First-principles data

Q: What does HSE06 give for a ruthenium atom occupying a zirconium lattice site (Ru_Zr) in monoclinic zirconium oxide in P2_1/c (charge +1, spin 3/2, about C1 symmetry, nucleus: Zr with 7 O at 2.05 to 2.33 Å, 3.37 Å from the atom with the most spin) (remark: hardly checked against measurements for such a metal; the isotropic part is numerically unsure by about 3 MHz; the isotropic part lacks core polarization)?
A: The A(⁹¹Zr) principal value (smallest in magnitude) is -3.72 MHz, the ⁹¹Zr hyperfine interaction tensor eigenvalue of second-largest magnitude is -4.18 MHz and the ⁹¹Zr hyperfine interaction tensor eigenvalue of greatest magnitude is -5.85 MHz.

Q: What does HSE06 give for a tantalum–aluminum defect pair (Ta_Hf–Al_Zr) in HZO in Pc (polar orthorhombic phase, Hf and Zr in alternate (001) planes, charge +1, spin 1/2, about C1 symmetry, nucleus: Zr with 7 O at 2.04 to 2.48 Å, 2.48 Å from the atom with the most spin) (remark: hardly checked against measurements for such a metal; a lower, rearranged state exists; the isotropic part is numerically unsure by about 3 MHz; the isotropic part lacks core polarization)?
A: The A(⁹¹Zr) principal value (smallest in magnitude) is 5.08 MHz, the ⁹¹Zr hyperfine interaction tensor eigenvalue of second-largest magnitude is 5.84 MHz and the ⁹¹Zr hyperfine interaction tensor eigenvalue of greatest magnitude is 5.99 MHz.